{"compound": "H-terminated Si(110) (one H per top-layer Si atom)", "system": "reaction Si-H* + GeCl4 → Si-Cl* + GeHCl3, 1.25 nm² surface unit cell", "method": "HSE06-D3(BJ)//r2SCAN+rVV10", "remark": "r2SCAN+rVV10 missed its lab check on barriers", "E_a from the adsorbed state [eV]": 1.75, "ΔE_TS (vs. separated reactants) [eV]": 1.32}
{"compound": "wurtzite CoO(0001) with 5.7 bridging OH per nm² (a model of cobalt's native oxide)", "system": "reaction MoO2Br2 → MoO2Br* + Br* (with one of the surface's O pulled off it and onto the Mo in the product's settled form), 1.40 nm² cell", "method": "optB88-vdW//r2SCAN+rVV10", "remark": "r2SCAN+rVV10 missed its lab check on barriers; a lower path may exist; an unconfirmed saddle; includes a rearrangement of the surface; this method nearly closes the oxide's gap", "E_a from the adsorbed state [eV]": 1.02}
{"compound": "bare c-TaN(100) (distorted)", "system": "reaction Hf(NEtMe)4 → C12H31HfN4* + H* (by C-H scission, on the surface's metal atoms; Hf(NEtMe)4 = tetrakis(ethylmethylamido)hafnium), 1.54 nm² surface unit cell", "method": "RPBE//r2SCAN+rVV10", "remark": "r2SCAN+rVV10 missed its lab check on barriers; a structure isn't fully relaxed; its electronic state is in doubt; the ideal slab's distortion is peculiar to this cell", "E_a from the adsorbed state [eV]": 1.28, "ΔE_TS (vs. separated reactants) [eV]": 1.70}
{"compound": "a-HfO2 with an OH site density of 6.7 sites/nm²", "system": "reaction O-H* + Si3H8 → O-SiH(SiH3)2* + H2, 1.19 nm² surface unit cell", "method": "HSE06-D3(BJ)//r2SCAN+rVV10", "remark": "r2SCAN+rVV10 missed its lab check on barriers; one patch of a glass that a learned potential made", "E_a from the adsorbed state [eV]": 1.12, "ΔE_TS (vs. separated reactants) [eV]": 0.08}